First-principles data

Pd2AgZn (space group Fm-3m), at 16 GPa | BEEF-vdW | volume: 14.4 Å³ per atom
Sr2SSe (space group R3m) | PBEsol+D3(BJ) | volume: 27.4 Å³ per atom
AuGeP (space group R3m) | GGA-PBEsol | volume: 17.9 Å³ per atom
LiMgBN2 (space group I-4m2) | BLYP | volume: 13.4 Å³ per atom
rhombohedral Ba₂LaSbO₆ (space group R3̄, rhombohedral) | SevenNet-l3i5+D3(BJ) (machine-learned potential) | volume: 16.3 Å³ per atom
hexagonal Mg-Cu compound MgCu₅ (space group P6̄2m, hexagonal) | SevenNet-l3i5 (machine-learned potential) | volume: 12.8 Å³ per atom
orthorhombic Zn₃Cd₂In₂S₈ (zinc cadmium indium sulfide) (space group F222, orthorhombic), -3.6% biaxial strain in the (001) plane | LDA | volume: 21.3 Å³ per atom
tetragonal Pb₂Cl₅F (space group I4mm, tetragonal) | GGA-PBEsol | volume: 34.3 Å³ per atom
Pb4CdSTe4 (space group R3m) | GGA-PBEsol | volume: 30.4 Å³ per atom
KTlPb2Br6 (space group R3) | HSE | volume: 39.2 Å³ per atom
MgZnAsI (space group R-3m) | rVV10 | volume: 25.3 Å³ per atom
trigonal Cu-Au-Ag-In compound CuAu₂AgIn (space group P3m1, trigonal) | LDA | volume: 17.9 Å³ per atom